Calculated properties

Formula; Space group; Case; Functional; Workfunction [eV]
HfTiN2; P-6m2; (11-20) surface, 4.5 Å film; LDA; 3.93